Simulation summary

Compound; Case; Theory; Remark; Result
amorphous SiO2 surface bearing 4.1 OH per square nanometre; etch step (*O)2SiF(OH) + HCl(g) → (*O)SiClF(OH) + *OH (HCl breaking the Si-O back bond), four-coordinate silicon site, initial bond distances 1.59 Å to fluorine and 1.59, 1.61 and 1.63 Å to oxygen, 1.45 nm² cell; RPBE//r²SCAN+rVV10; "not checked against measurements; one patch of a glass that a learned potential made; one site of one small amorphous model; the reference surface relaxed to a lower form; the surface is metastable, as it has a lower form"; "adsorption energy of the unreacted molecule (negative = exothermic) -0.15 eV; reaction energy from the separated reactants to the product 0.83 eV; ΔE_rxn (separated reactants → product, most favourable site found) -0.14 eV"
clean Si(100) p(2×2) with asymmetric dimers; etch step CH3F(g) → CH3 (on 1 Si) + F (on 1 Si) (CH3F breaking its C-F bond), A = 1.18 nm² per surface cell; HSE06-D3(BJ)//r²SCAN+rVV10; not checked against measurements; "adsorption energy of the unreacted molecule (negative = exothermic) -0.41 eV; reaction energy from the separated reactants to the product -3.60 eV"